{"compound": "Ca2SnO4", "space_group": "Pbam", "system": "Sc substituting for Ca, 1 in 8", "method": "r2SCAN", "calculated largest energy gap near the Fermi level [eV]": 3.339, "calculated E_LUMO − E_HOMO [eV]": 0.000, "measured": "undoped Ca2SnO4 (Pbam): band gap 5.05 eV"}